DFT results

| crystal | space group | method | average interband ε₂ between 800 and 2500 nm |
|---|---|---|---|
| BaNi3As3 | No. 223 | DFT-r2SCAN | 40 |
| InSnTe3 | No. 12 | r²SCAN+rVV10 | 12 |
| YPdSi | No. 59 | DFT-r2SCAN | 23 |
| RhIr5 | P4/mmm | DFT-r2SCAN | 52 |
| ZrCuSn | No. 194 | DFT-r2SCAN | 27 |
| ScNi5In7 | No. 44 | DFT-r2SCAN | 42 |
| Ca3Pt2As4 | No. 12 | DFT-r2SCAN | 7.7 |
| Zr3RhPdAuZn3 | No. 174 | DFT-r2SCAN | 40 |
| Nb2AuGa3 | No. 194 | DFT-r2SCAN | 37 |
| WMoRu6 | No. 187 | DFT-r2SCAN | 55 |
| AgHg6F12 | No. 148 | DFT-r2SCAN | 1.2 |
| LaPt2B | No. 180 | DFT-r2SCAN | 32 |
| Ti2Ni2Sn | P4/mbm | DFT-r2SCAN | 37 |
| YNb2Ru5B2 | Cmmm | DFT-r2SCAN | 21 |
| Zr2CoGa8 | No. 123 | DFT-r2SCAN | 39 |
| Sc2VInC | No. 123 | DFT-r2SCAN | 19 |